First-principles data

Calculations on a manganese interstitial (Mn_{i}) in zinc-blende Si0.5Ge0.5 (F-43m, no. 216) (an ordered alloy, charge 0, spin 3/2, about C3v symmetry) with DFT-HSE06 (remark: the ground state is unsure) yield a spin population summed over all Ge atoms of -0.37 electrons, a spin population summed over all Mn atoms of 3.60 electrons and a spin population summed over all Si atoms of -0.24 electrons.
Calculations on a pair made of germanium replacing silicon and sulfur replacing oxygen (Ge_{Si}–S_{O}) in quartz (SiO2) (P3_221, no. 154) (charge +1, spin 1/2, about C1 symmetry) with PBEsol on HSE06 geometries yield a spin population summed over all Ge atoms of 0.00 electrons, a spin population summed over all O atoms of 0.31 electrons, a spin population summed over all S atoms of 0.69 electrons and a spin population summed over all Si atoms of 0.00 electrons.
Calculations on a pair made of substitutional indium and substitutional nitrogen (In_{Ge}–N_{Ge}) in Ge (at the measured lattice, charge -1, spin 1/2, about C3v symmetry) with PBEsol on HSE06 geometries (remark: the cell is far too small for this state; sensitive to the k-mesh) yield a spin population summed over all Ge atoms of 0.94 electrons, a spin population summed over all In atoms of 0.02 electrons and a spin population summed over all N atoms of 0.05 electrons.
With DFT-HSE06, we obtain for a pair made of nitrogen replacing oxygen and nitrogen replacing oxygen (N_{O}–N_{O}) in argutite (GeO2) (charge -1, spin 1/2, about C1 symmetry) a spin population summed over all Ge atoms of -0.02 electrons, a spin population summed over all N atoms of 0.93 electrons and a spin population summed over all O atoms of 0.09 electrons.
Calculations on Ge on Zr's site next to Si on Zr's site in monoclinic ZrO2 (P21/c) (charge -1, spin 1/2, about C1 symmetry) with r2SCAN on HSE06 geometries (remark: this charge is never the stable one) yield a spin population summed over all Ge atoms of 0.47 electrons, a spin population summed over all O atoms of 0.49 electrons, a spin population summed over all Si atoms of 0.00 electrons and a spin population summed over all Zr atoms of 0.04 electrons.